First-principles data

* BiSbAlS4Br (Cm), under biaxial strain of -0.8% in the (001) plane: DFT-LDA E_strained − E_unstrained 0.924 meV/atom, avg. in-plane stress (+ = tension) -0.787 GPa
* Sn3Si7 (I-4m2), under uniaxial strain of +3% in the [110] direction: HSE E_strained − E_unstrained 6.526 meV/atom, σ (uniaxial, tension positive) 3.000 GPa
* black orthorhombic CsPbI3, under uniaxial strain of -0.8% in the [100] direction: r²SCAN E_strained − E_unstrained 0.089 meV/atom, σ (uniaxial, tension positive) -0.077 GPa
* Si2CGe (Pmm2), under uniaxial strain of -2.25% in the [010] direction: vdW-DF (remark: doubtful) E_strained − E_unstrained 4.830 meV/atom